Computed values

- LaYMgGa (space group P4mm): WC density of states within about 0.4 eV of the Fermi level 0.849 states/eV per atom
- ordered Hf<sub>0.5</sub>Zr<sub>0.5</sub>NiSi<sub>2</sub> (space group P4mm): hybrid DFT (HSE06) density of states within about 0.4 eV of the Fermi level 0.446 states/eV per atom
- Ta<sub>6</sub>GaPt (space group Pm-3): MS2 density of states within about 0.4 eV of the Fermi level 1.086 states/eV per atom
- MnP-type IrSi: DFT-PBEsol density of states within about 0.4 eV of the Fermi level 0.389 states/eV per atom
- ordered Cd<sub>0.5</sub>Hg<sub>0.5</sub>S (space group R-3m): DFT-PBEsol density of states within about 0.4 eV of the Fermi level 0.342 states/eV per atom
- NiAuCuIn (space group P4<sub>2</sub>/mmc): DFT (LDA) density of states within about 0.4 eV of the Fermi level 0.419 states/eV per atom
- TiZrTa2Ge2 (space group I4mm): DFT-PBEsol density of states within about 0.4 eV of the Fermi level 0.553 states/eV per atom
- Ni6SiGe (space group Fm-3m), 1 + 1 superlattice: LAK density of states within about 0.4 eV of the Fermi level 0.673 states/eV per atom